DFT results

According to DFT (r2SCAN), CdPtF6 [R-3, rhombohedral] (T = 300 K) has an upper cut-off frequency enclosing 50% of the integrated spectral thermal conductivity κ(ω) of 37 cm^-1 and an upper cut-off frequency enclosing 90% of the integrated spectral thermal conductivity κ(ω) of 97 cm^-1. According to r²SCAN+rVV10, DyCl3 (dysprosium trichloride) [Cmcm, orthorhombic] (T = 300 K) has an upper cut-off frequency enclosing 50% of the integrated spectral thermal conductivity κ(ω) of 43 cm^-1 and an upper cut-off frequency enclosing 90% of the integrated spectral thermal conductivity κ(ω) of 123 cm^-1. At the DFT (r2SCAN) level, Pr2ZrS5 [Pnma, orthorhombic] (T = 600 K) shows an upper cut-off frequency enclosing 50% of the integrated spectral thermal conductivity κ(ω) of 46 cm^-1 and an upper cut-off frequency enclosing 90% of the integrated spectral thermal conductivity κ(ω) of 130 cm^-1. At the DFT (r2SCAN) level, Sr3Ag2Fe2O5Se2 [I4/mmm, tetragonal] (T = 300 K) shows an upper cut-off frequency enclosing 50% of the integrated spectral thermal conductivity κ(ω) of 140 cm^-1 and an upper cut-off frequency enclosing 90% of the integrated spectral thermal conductivity κ(ω) of 377 cm^-1. At the DFT (r2SCAN) level, AgCuCdSiS4 [I-4, tetragonal] (T = 300 K) shows an upper cut-off frequency enclosing 50% of the integrated spectral thermal conductivity κ(ω) of 27 cm^-1 and an upper cut-off frequency enclosing 90% of the integrated spectral thermal conductivity κ(ω) of 66 cm^-1. At the r²SCAN+rVV10 level, Sr5Si2P6 [Pbam] (at 300 K) shows an upper cut-off frequency enclosing 50% of the integrated spectral thermal conductivity κ(ω) of 57 cm^-1 and an upper cut-off frequency enclosing 90% of the integrated spectral thermal conductivity κ(ω) of 178 cm^-1. At the r²SCAN+U level, Cr2VMoO6 [R3, rhombohedral] (T = 600 K) shows an upper cut-off frequency enclosing 50% of the integrated spectral thermal conductivity κ(ω) of 90 cm^-1 and an upper cut-off frequency enclosing 90% of the integrated spectral thermal conductivity κ(ω) of 245 cm^-1. According to DFT (r2SCAN), Er2CdS4 [Fd-3m] (at 300 K) has an upper cut-off frequency enclosing 50% of the integrated spectral thermal conductivity κ(ω) of 27 cm^-1 and an upper cut-off frequency enclosing 90% of the integrated spectral thermal conductivity κ(ω) of 89 cm^-1.